Q: What does r2SCAN with half a core hole give for an O atom (neighbours Ga at 1.91 Å (which has 4 O), Zn at 1.95 Å (4 O), In at 2.17 Å (5 O)) in low-density a-InGaZnO4 model with ρ = 5.24 g·cm⁻³ (defect-free, melt-quenched sample 1, broadened by 1 eV, energy scale aligned to the experimental peak of ZnO) (remark: not checked against measurements; a learned potential made the glass)?
A: The peak cross-section of the O K-edge absorption (1st of 3 peaks) is 1.13 Mb, the peak cross-section of the O K-edge absorption (2nd of 3 peaks) is 0.87 Mb and the peak cross-section of the O K-edge absorption (3rd of 3 peaks) is 0.73 Mb.